First-principles data

r²SCAN run on Sc5Mn2C7 (Cmmm) finished: 11 component of the elastic stiffness tensor in Voigt notation = 300 GPa, 12 component of the elastic stiffness tensor in Voigt notation = 46.2 GPa, 13 component of the elastic stiffness tensor in Voigt notation = 17.3 GPa, 22 component of the elastic stiffness tensor in Voigt notation = 302 GPa, 23 component of the elastic stiffness tensor in Voigt notation = 73.1 GPa, 33 component of the elastic stiffness tensor in Voigt notation = 296 GPa
r2SCAN+U run on Ca2CrZrO6 (P21/c, #14) finished: 11 component of the elastic stiffness tensor in Voigt notation = 288 GPa, 12 component of the elastic stiffness tensor in Voigt notation = 138 GPa, 13 component of the elastic stiffness tensor in Voigt notation = 102 GPa, 22 component of the elastic stiffness tensor in Voigt notation = 308 GPa, 23 component of the elastic stiffness tensor in Voigt notation = 97.3 GPa, 33 component of the elastic stiffness tensor in Voigt notation = 341 GPa
r²SCAN run on Fe6Ni2Pt (C2/m, #12) finished: 44 component of the elastic stiffness tensor in Voigt notation = 135 GPa, 55 component of the elastic stiffness tensor in Voigt notation = 56.2 GPa, 66 component of the elastic stiffness tensor in Voigt notation = 111 GPa, 15 component of the elastic stiffness tensor in Voigt notation = 0.6 GPa, 25 component of the elastic stiffness tensor in Voigt notation = 5.5 GPa, 35 component of the elastic stiffness tensor in Voigt notation = -2.1 GPa
r2SCAN+rVV10 run on Cs2Li2TiS4 (P42/mcm) finished: 11 component of the elastic stiffness tensor in Voigt notation = 51.0 GPa, 12 component of the elastic stiffness tensor in Voigt notation = 9.1 GPa, 13 component of the elastic stiffness tensor in Voigt notation = 14.5 GPa, 33 component of the elastic stiffness tensor in Voigt notation = 35.6 GPa, 44 component of the elastic stiffness tensor in Voigt notation = 13.5 GPa, 66 component of the elastic stiffness tensor in Voigt notation = 13.9 GPa
r2SCAN+rVV10 run on Y3In3HfSe8 (R-3m, #166) finished: 11 component of the elastic stiffness tensor in Voigt notation = 79.6 GPa, 12 component of the elastic stiffness tensor in Voigt notation = 19.2 GPa, 13 component of the elastic stiffness tensor in Voigt notation = 19.2 GPa, 33 component of the elastic stiffness tensor in Voigt notation = 62.3 GPa, 44 component of the elastic stiffness tensor in Voigt notation = 23.1 GPa, 14 component of the elastic stiffness tensor in Voigt notation = -8.2 GPa
r²SCAN run on SrAg2InGa (Imm2, #44) finished: 44 component of the elastic stiffness tensor in Voigt notation = 20.3 GPa, 55 component of the elastic stiffness tensor in Voigt notation = 23.5 GPa, 66 component of the elastic stiffness tensor in Voigt notation = 13.7 GPa
r2SCAN+rVV10 run on MgAl2Se4 (I-42m) finished: 11 component of the elastic stiffness tensor in Voigt notation = 65.7 GPa, 12 component of the elastic stiffness tensor in Voigt notation = 49.4 GPa, 13 component of the elastic stiffness tensor in Voigt notation = 28.0 GPa, 33 component of the elastic stiffness tensor in Voigt notation = 55.7 GPa, 44 component of the elastic stiffness tensor in Voigt notation = 24.0 GPa, 66 component of the elastic stiffness tensor in Voigt notation = 46.0 GPa
r²SCAN run on Sc3SiS2 (Immm, #71) finished: 44 component of the elastic stiffness tensor in Voigt notation = 53.7 GPa, 55 component of the elastic stiffness tensor in Voigt notation = 89.5 GPa, 66 component of the elastic stiffness tensor in Voigt notation = 54.5 GPa
r²SCAN run on Cr5Se6S2 (P-3m1, #164) finished: 11 component of the elastic stiffness tensor in Voigt notation = 120 GPa, 12 component of the elastic stiffness tensor in Voigt notation = 39.1 GPa, 13 component of the elastic stiffness tensor in Voigt notation = 34.4 GPa, 33 component of the elastic stiffness tensor in Voigt notation = 70.7 GPa, 44 component of the elastic stiffness tensor in Voigt notation = 40.4 GPa, 14 component of the elastic stiffness tensor in Voigt notation = -2.2 GPa
r2SCAN+rVV10 run on C14H20FNOS (P21, #4) finished: 46 component of the elastic stiffness tensor in Voigt notation = 0.8 GPa
r²SCAN run on SrAu3In3 (Pmmn) finished: 11 component of the elastic stiffness tensor in Voigt notation = 110 GPa, 12 component of the elastic stiffness tensor in Voigt notation = 63.2 GPa, 13 component of the elastic stiffness tensor in Voigt notation = 56.0 GPa, 22 component of the elastic stiffness tensor in Voigt notation = 86.5 GPa, 23 component of the elastic stiffness tensor in Voigt notation = 54.1 GPa, 33 component of the elastic stiffness tensor in Voigt notation = 114 GPa
r²SCAN run on Ba2Sr5Ca4 (C2/m, #12) finished: 11 component of the elastic stiffness tensor in Voigt notation = 27.2 GPa, 12 component of the elastic stiffness tensor in Voigt notation = -0.3 GPa, 13 component of the elastic stiffness tensor in Voigt notation = 7.2 GPa, 22 component of the elastic stiffness tensor in Voigt notation = 27.0 GPa, 23 component of the elastic stiffness tensor in Voigt notation = 7.7 GPa, 33 component of the elastic stiffness tensor in Voigt notation = 20.9 GPa
r²SCAN run on Sr3BiO6 (P21/c, #14) finished: 11 component of the elastic stiffness tensor in Voigt notation = 152 GPa, 12 component of the elastic stiffness tensor in Voigt notation = 72.5 GPa, 13 component of the elastic stiffness tensor in Voigt notation = 69.6 GPa, 22 component of the elastic stiffness tensor in Voigt notation = 157 GPa, 23 component of the elastic stiffness tensor in Voigt notation = 70.1 GPa, 33 component of the elastic stiffness tensor in Voigt notation = 117 GPa
r²SCAN run on Ba2Hf7O16 (R-3) finished: 11 component of the elastic stiffness tensor in Voigt notation = 298 GPa, 12 component of the elastic stiffness tensor in Voigt notation = 152 GPa, 13 component of the elastic stiffness tensor in Voigt notation = 128 GPa, 33 component of the elastic stiffness tensor in Voigt notation = 360 GPa, 44 component of the elastic stiffness tensor in Voigt notation = 103 GPa, 14 component of the elastic stiffness tensor in Voigt notation = 1.6 GPa
r2SCAN+U run on Fe9O10 (P-1) finished: 24 component of the elastic stiffness tensor in Voigt notation = 11.5 GPa, 25 component of the elastic stiffness tensor in Voigt notation = 4.4 GPa, 26 component of the elastic stiffness tensor in Voigt notation = 5.3 GPa, 34 component of the elastic stiffness tensor in Voigt notation = 7.5 GPa, 35 component of the elastic stiffness tensor in Voigt notation = -6.6 GPa, 36 component of the elastic stiffness tensor in Voigt notation = 4.6 GPa
r²SCAN run on YSc4Se5 (Immm) finished: 44 component of the elastic stiffness tensor in Voigt notation = 24.1 GPa, 55 component of the elastic stiffness tensor in Voigt notation = 91.0 GPa, 66 component of the elastic stiffness tensor in Voigt notation = 25.0 GPa